Computed values

Task: estimate the r2SCAN result for tetragonal Sr2Ta5O9 in P4/mmm.
Answer: number of electrons in occupied 5d states per Ta atom 3.2, Ta 5d-band center vs. EF (occupied states) -4.61 eV, number of electrons in occupied 2p states per O atom 5.0 and O 2p-band center vs. EF (occupied states) -6.70 eV

Task: estimate the r2SCAN result for tetragonal Sr2Zn4GaAl3 in P-4m2.
Answer: imaginary part of the interband dielectric function at 3 eV 16 and imaginary part of the interband dielectric function at 5 eV 4.1

Q: What does r²SCAN+SOC give for rhombohedral In2AlCrO6 in R3?
A: The anisotropy constant K is 0.014 MJ/m³, the magnetic anisotropy energy (MAE) is 0.0095 meV per magnetic atom and the spin magnetization is 0.33 T.

Q: What does r2SCAN give for tetragonal ordered W0.2Mo0.8 in I4/m?
A: The cell volume per atom is 15.7 Å³ per atom.

Task: estimate the r2SCAN result for rhombohedral MgNi4Al3 in R-3m.
Answer: electric field gradient (EFG) Vzz at magnesium nuclei -0.05 ×10²¹ V/m², asymmetry parameter of the electric field gradient at Mg 0.00, modulus of the magnesium nuclear quadrupole coupling e²Qq/h 0.232 MHz and maximum magnesium nuclear quadrupole resonance (NQR) frequency 0.070 MHz

Q: What does r2SCAN give for hexagonal Ca2Mg6In3 in P-62m?
A: The cell volume per atom is 26.9 Å³ per atom.

Task: estimate the r2SCAN result for tetragonal Fe2IrPd in P4/mmm.
Answer: ρλ product along the least favorable axis 20.4 ×10⁻¹⁶ Ω m²

Task: estimate the r2SCAN result for tetragonal La5Al2Ge in I4/mcm.
Answer: modulus of the germanium nuclear quadrupole coupling e²Qq/h 36.2 MHz and maximum germanium nuclear quadrupole resonance (NQR) frequency 6.03 MHz

Task: estimate the r2SCAN result for monoclinic La3YCo in C2/m.
Answer: NN La–Co separation 2.48 Å and NN Y–Co separation 2.90 Å

Q: What does r2SCAN give for monoclinic Mg8Ag2In in C2/m?
A: The number of electrons in occupied 4d states per Ag atom is 9.9, the Ag 4d-band center vs. EF (occupied states) is -5.61 eV, the number of electrons in occupied 5s states per In atom is 1.7, the In 5s-band center vs. EF (occupied states) is -5.69 eV, the number of electrons in occupied 5p states per In atom is 3.8 and the In 5p-band center vs. EF (occupied states) is -2.39 eV.

Task: estimate the r²SCAN+rVV10 result for monoclinic C7H5BrN2 in P21/c.
Answer: number of electrons in occupied 4p states per Br atom 5.0 and Br 4p-band center vs. VBM (occupied states) -2.59 eV

Task: estimate the r2SCAN result for rhombohedral Na6PoO6 in R-3.
Answer: CBM effective mass 0.49 m₀

Task: estimate the r2SCAN result for triclinic MnRhTiTe4 in P1.
Answer: magnetization M 0.11 Bohr magnetons per atom

Task: estimate the r2SCAN result for orthorhombic lanthanum rhodate.
Answer: splitting of the top two valence bands 0.13 eV

Q: What does r2SCAN give for monoclinic K2BaPbF6 in P21/c?
A: The average K Bader charge is 0.89 e, the average Ba Bader charge is 1.70 e, the average Pb Bader charge is 1.58 e and the average F Bader charge is -0.84 e.

Q: What does r²SCAN+rVV10 shifted to the HSE06 gap give for triclinic C20H6F12O12S4 in P-1?
A: The calculated onset energy in excess of the band gap Eg is 0.00 eV, the threshold energy for direct absorption of 10 per micrometer is 3.10 eV, the 589 nm absorption coefficient due to k-conserving transitions is 0.00 per μm and the limiting efficiency of a 0.5-micrometre-thick solar cell based on the direct absorption spectrum is 2.3 %.

Task: estimate the r2SCAN result for FePd4Au3 in P4/mmm.
Answer: imaginary part of the interband dielectric function at 3 eV 11 and imaginary part of the interband dielectric function at 5 eV 4.9

Q: What does r2SCAN give for monoclinic VFe6Al5 in C2/m?
A: The B0 is 110 GPa.

Task: estimate the r2SCAN result for rhombohedral LaSc2Pd4Zn in R-3m.
Answer: plasma frequency 3.49 eV, RMS Fermi velocity 3.79 ×10⁵ m/s, ρ0λ product 17.0 ×10⁻¹⁶ Ω m², minimum plasma frequency 2.76 eV, largest principal plasma frequency 3.80 eV and product of bulk resistivity and mean free path (ρ0λ) along the optimal axis 14.6 ×10⁻¹⁶ Ω m²

Q: What does r²SCAN+U give for monoclinic Ca2CeVO6 in P21/c?
A: The energy above the convex hull is 99 meV atom⁻¹ and the density ρ is 4.78 g/cm3.

Q: What does r2SCAN give for orthorhombic Sr3Cu6Ga5 in Immm?
A: The cell volume per atom is 19.0 Å³ per atom.

Task: estimate the r²SCAN+rVV10 result for RuC4O4 in Ibam.
Answer: average atomic basin volume of ruthenium from Bader analysis 14.7 Å^3, average atomic basin volume of carbon from Bader analysis 9.7 Å^3 and average atomic basin volume of oxygen from Bader analysis 19.7 Å^3

Q: What does r2SCAN give for hexagonal SrPt3Au2 in P6/mmm?
A: The PDOS(EF) of strontium 4d orbitals per eV per atom of Sr is 0.084, the PDOS(EF) of platinum 5d orbitals per eV per atom of Pt is 0.70 and the PDOS(EF) of gold 5d orbitals per eV per atom of Au is 0.20.

Q: What does r2SCAN give for CuAgZnGa in P4mm?
A: The electric field gradient (EFG) Vzz at zinc nuclei is 0.78 ×10²¹ V/m², the asymmetry parameter of the electric field gradient at Zn is 0.00, the modulus of the zinc nuclear quadrupole coupling e²Qq/h is 2.30 MHz and the maximum zinc nuclear quadrupole resonance (NQR) frequency is 0.691 MHz.